First-principles data

cadmium zinc sulfide CdZnS2 (P3m1, trigonal), -3.6% [0001] uniaxial strain / DFT (LDA) / theoretical band gap: 1.63 eV
AsP3 (Cm, monoclinic) / HSE03 (remark: doubtful: the step to a band edge, which was taken from another method's bands, may not hold here) / theoretical band gap: 0.45 eV
PbCdS2O6 (Pm, monoclinic) / revPBE / theoretical band gap: 2.69 eV
indium aluminum nitride InAl3N4 (P-6m2, hexagonal) / GW (G0W0@PBEsol) / theoretical band gap: 3.22 eV
half-Heusler HfNiSi, +1.5% [001] uniaxial strain / optB86b-vdW / theoretical band gap: 0.63 eV
TiSiO4 (F-43m, cubic) / B3LYP / theoretical band gap: 5.91 eV
InGa2BN4 (Pm) / GW (G0W0@PBE) / theoretical band gap: 2.21 eV
orthorhombic perovskite BaTiO3, +2% (010) biaxial strain / DFT (PBEsol) / theoretical band gap: 2.15 eV; vs measured: BaTiO3 (P4mm): band gap = 3.3 eV (n-type)
TaMoS2Te2 (P3m1, trigonal), +0.8% (0001) biaxial strain / PBE+D3(BJ) / theoretical band gap: 0.00 eV
intermetallic FeCo2Pt (Pmm2, orthorhombic) / DFT (PBE) / theoretical band gap: 0.00 eV
Cd3S2Se (P3m1, trigonal) / DFT (LDA) / theoretical band gap: 0.41 eV
titanium platinum silicide TiPtSi2 (Pmmm, orthorhombic), -2.4% [010] uniaxial strain / DFT (PBEsol) / theoretical band gap: 0.00 eV